DFT results

Compound  Space group  Theory  Reflectance (450 nm) [%]  Reflectance (550 nm) [%]  Reflectance (633 nm) [%]  Reflectance (650 nm) [%]
MnTeS  P3m1, trigonal  r2SCAN+rVV10  43  48  46  45